hybrid DFT (HSE06) predicts that sodium zinc arsenide (NaZnAs) (P4/nmm, no. 129) has a computed smallest valence-to-conduction band separation at the same k-point of 1.15 eV and a density of 4.40 g/cm3.

DFT-PBEsol gives Ta3As2O10F (C2) a density of 6.12 g/cm3.